First-principles data

crystal & space group & system & functional & remark & specific surface energy [J/m2] \\
\hline
MnFe3 & P-6m2 & (11-20) slab, d_slab = 7.3 Å & SevenNet-0 (machine-learned potential) & - & 2.22 \\
Li3Al2 & R-3m & (10-11) slab, d_slab = 11.1 Å & PET-OMAD-S (machine-learned potential) & - & 0.89 \\
PbCdSeTe & R3m & (11-20) slab, d_slab = 4.3 Å & r2SCAN+rVV10 & doubtful: it includes the strain energy of another functional's geometry & 0.30 \\
Cd5S2Se2Te & I-4m2 & (100) surface, 4.3 Å film & GGA-PBEsol & - & 0.29 \\